Simulation summary

Compound	Symmetry	Method	Remark	Result
LuReNiAl	#216	DFT-PBEsol	-	lowest zone-centre optic mode frequency (negative when imaginary) 143.4 1/cm
HfPt2S6	#162	SevenNet-0+D3(BJ) (machine-learned potential)	doubtful: it relaxed to a cell whose proportions differ from the given one's by over 8%	lowest zone-centre optic mode frequency (negative when imaginary) 37.12 1/cm
Al2PAs	#160	DFT-PBEsol	-	lowest zone-centre optic mode frequency (negative when imaginary) 85.09 1/cm; orientationally averaged electronic relative permittivity εr,∞ 8.903; orientationally averaged refractive index in the long-wavelength limit 2.984; refractive index difference ne − no -0.002
Cu4OSe	#215	MACE-MPA-0 (machine-learned potential)	-	lowest zone-centre optic mode frequency (negative when imaginary) -59.79 1/cm
In3NPAs	#8	DFT-PBE	-	lowest zone-centre optic mode frequency (negative when imaginary) 57.02 1/cm
Ni2GeSi	#11	DFT-PBEsol	-	lowest zone-centre optic mode frequency (negative when imaginary) 127.1 1/cm
Li2TaNbO6	#148	DFT-PBEsol	-	lowest zone-centre optic mode frequency (negative when imaginary) -93.28 1/cm
Sn2SiGe3	#8	DFT-PBEsol	-	lowest zone-centre optic mode frequency (negative when imaginary) 57.43 1/cm
BaLaBi	Imm2	PET-OMAD-S (machine-learned potential)	-	lowest zone-centre optic mode frequency (negative when imaginary) 19.75 1/cm
Si3Ge2Sn	#44	PET-OMAD-S (machine-learned potential)	-	lowest zone-centre optic mode frequency (negative when imaginary) 61.81 1/cm
Li4CdP2	#166	PET-MAD-S 1.6 (machine-learned potential)	-	lowest zone-centre optic mode frequency (negative when imaginary) 70.46 1/cm
Sc2TiSiO7	#8	rigid-ion Morse (force field)	-	lowest zone-centre optic mode frequency (negative when imaginary) 32.49 1/cm
SnSiC2	#160	DFT-PBE	-	lowest zone-centre optic mode frequency (negative when imaginary) 168.7 1/cm
YNbO4	#4	SevenNet-0 (machine-learned potential)	-	lowest zone-centre optic mode frequency (negative when imaginary) 75.33 1/cm
CrMoN2	P63/mmc	PET-OMat-S (machine-learned potential)	-	lowest zone-centre optic mode frequency (negative when imaginary) 106.1 1/cm
CoPt	#12	DFT-PBEsol	-	lowest zone-centre optic mode frequency (negative when imaginary) 93.90 1/cm